{"formula": "Sn2GeSi", "sg": "P3m1", "xc": "DFT (r2SCAN)", "lattice constant a [Å]": 4.272, "lattice constant c [Å]": 14.17}
{"formula": "trigonal intermetallic SrMg2Bi2", "sg": "#164", "xc": "DFT (PBE)", "lattice constant a [Å]": 4.851, "lattice constant c [Å]": 8.022, "density [g/cm³]": 5.630, "mean distance to the nearest neighbour [Å]": 3.065, "shortest distance between two atoms [Å]": 2.966}